With r2SCAN meta-GGA, we obtain for α-aluminium oxyhydroxide a minimal coincident interface area (MCIA) with Si(001) at 2% tolerance of 222 Å² and an ε_misfit on Si(001) (best simple lattice match) of 12.5 %.